DFT results

Task: estimate the PBEsol ΔSCF on r²SCAN+rVV10 geometries result for a surface Ti atom (bonded to 5 O, and to F of the adsorbate; 0.4 Å below the adsorbate-free surface's top heavy atom; one of 2 alike) beside reacted XeF2 (split into Xe (with no bond to the surface) and 2 × F (on Ti)) on pristine anatase TiO<sub>2</sub>(101) (coverage 0.86 per nm²) (remark: its lab check passed, but had no case like this; other products may be lower; less sure, as electrons probably drifted into a level that the hole pulls down; less sure for a transition metal in a compound).
Answer: titanium 2p3/2 core-electron binding energy shift (ΔCEBE) from the same level in the substrate 0.14 eV

Task: estimate the RPBE ΔSCF on r²SCAN+rVV10 geometries result for a surface Ti atom (bonded to 5 N, and to Al of the adsorbate; 0.1 Å below the adsorbate-free surface's top heavy atom) beside the adsorbed product of the step AlMe2Cl → AlMeCl* + Me* on bare TiN(100) (coverage 0.86 per nm²) (remark: its lab check passed, but had no case like this; the program warned about the relaxation's electronic state; the product may have lower forms).
Answer: titanium 2p3/2 core-electron binding energy shift (ΔCEBE) from the same level in the substrate -0.14 eV